Calculated properties

- H-covered Si(001)-2×1, calculated in a cell of four dimers, reaction H* + H* → H2(g) (recombinative desorption) at the two atoms of one dimer (Si-H and Si-H), 1.18 nm² cell: HSE06-D3(BJ)//r²SCAN+rVV10 with a ωB97M-V cluster correction (remark: r2SCAN+rVV10 missed its lab check on barriers) reaction barrier 2.86 eV, Ea,rev (from adsorbed products) 0.64 eV